First-principles data

| crystal | space group | measured | method | result |
|---|---|---|---|---|
| Ti | Fm-3m | Ti (P63/mmc): density 4.5 g/cm³ (wire); Ti (fcc, Fm-3m): a = 4.02 Å (film, nanostructure, nanocrystalline, initial growth stage, ion-beam sputtered) | GGA-PBE | density 4.583 g/cm³; mean distance to the nearest neighbour 2.905 Å; lattice constant a 4.109 Å; mean distance from the Ti site to its 12 nearest neighbours 2.905 Å |
| Gd2O3 | P6/mmm | Gd2O3 (cubic D5_3, Ia-3): density 7.407 g/cm³ | GGA-PBE | density 6.073 g/cm³; mean distance to the nearest neighbour 2.342 Å; lattice constant a 6.064 Å; lattice constant c 3.113 Å; mean distance from the Gd site to its 6 nearest neighbours 2.342 Å |